First-principles data

At the r2SCAN molecular dynamics level, the recoil ejection of H from the surface of (100) silicon substrate, originally bare with buckled dimers in a p(2×2) pattern, that has taken up 6.8 × 10¹⁴ HBr/cm² (PKA: H with 1 H–Si bond to the surface, depth from topmost atom: 1.61 Å, E_PKA = 4.032 eV, direction: outward normal, cell: 1.18 nm², temperature: 0 K, one trajectory) shows a F_restoring on H at t = 31.17 fs of 0.01 eV/Å.